First-principles data

CdZnSi2SbP3 (space group P1) (at 4 GPa) was studied in HSE06 hybrid DFT, where its calculated Eg equals 1.54 eV.

WMo5Nb4Ta2 (space group I4/mmm) was studied in r²SCAN+SOC, where its calculated Eg equals 0.00 eV.

Within HSE06 hybrid DFT, MoNbVP3 (space group R3) is found to have a calculated Eg of 0.00 eV.

Ba3Na3AsSb2 (space group P-62m) was studied in RS-DDH, where its calculated Eg equals 1.30 eV.

Within HSE06 hybrid DFT, TiSiC2 (space group P63mc) is found to have a calculated Eg of 1.69 eV.

GeSi5C6 (space group P31m) (at the lattice parameters of SnSi5C6) was studied in mBEEF, where its calculated Eg equals 3.02 eV.

Ta2NbCN2 (space group Pm) was studied in DFT-LDA, where its calculated Eg equals 0.00 eV.

Within TPSSh, Cd2PbS2Te (space group P3m1) (on the lattice of Cd2HgS2Te) is found to have a calculated Eg of 1.36 eV.

PbHgF6 (space group R-3) was studied in HSE06 hybrid DFT, where its calculated Eg equals 2.96 eV.

Within HSE06+D3, Br (space group I4/m) (remark: doubtful: two programs disagree under rVV10) is found to have a calculated Eg of 2.90 eV.

Within rev-vdW-DF2, Bi2Sn2O7 (space group C2/m) (at 12 GPa) is found to have a calculated Eg of 1.71 eV. Experimentally, Bi2Sn2O7 (phase not stated) at ambient pressure has an optical gap of 2.75 eV (Tauc plot, hydrothermal powder, UV-vis diffuse reflectance).

Within r²SCAN0, AsSeBr (space group P3m1) (on the lattice of AsSeCl) is found to have a calculated Eg of 2.04 eV.

RhAg2CsF6 (space group R-3) was studied in r2SCAN meta-GGA, where its calculated Eg equals 2.27 eV.

Within r2SCAN meta-GGA, WTa3Hf4Si4 (space group I-42m) is found to have a calculated Eg of 0.00 eV.

K2LiScBr6 (space group I4/m) was studied in r²SCAN50, where its calculated Eg equals 7.68 eV.

Al2PtBa (space group R3m) was studied in HSEsol, where its calculated Eg equals 0.00 eV.

Cu3Rh2IrMg6 (space group C2/m) (under 6 GPa pressure) was studied in HSE06 hybrid DFT, where its calculated Eg equals 0.00 eV.

Y2CN2O2 (space group P6_3/mmc) (uniaxially strained by +2.25% along [0001]) was studied in DD-r²SCANH, where its calculated Eg equals 6.27 eV.

Within LC-ωPBE, RbK3Na2P2 (space group P3m1) is found to have a calculated Eg of 5.24 eV.

Within optB88-vdW, CuInGe (space group F-43m) is found to have a calculated Eg of 0.00 eV.

MnCuAs (space group P4/nmm) (-2% equibiaxial strain in (001)) was studied in HSE06 hybrid DFT (remark: not the ground state; doubtful: it relaxed to a cell whose proportions differ from the given one's by over 8%), where its calculated Eg equals 0.00 eV.

Within DFT-LDA, Ba3LaY3O9 (space group R3) is found to have a calculated Eg of 3.57 eV.

Within MS-B86bl, CuTa2 (space group P2_1/m) is found to have a calculated Eg of 0.00 eV.

AlPdHfLi (space group F-43m) was studied in sX-LDA, where its calculated Eg equals 0.49 eV.